DFT results

HSE06 gives CaPb2I6 [P-31m] a calculated band gap of 3.41 eV.

an optimally tuned hybrid with spin-orbit coupling predicts that AgI3 [C2, #5] has a calculated band gap of 1.64 eV.

HSE06 predicts that α-hexacelsian (barium aluminum silicate) has a calculated band gap of 6.71 eV.

HSE06 gives Ca3TeBr4 [P-3m1, #164] a calculated band gap of 3.41 eV.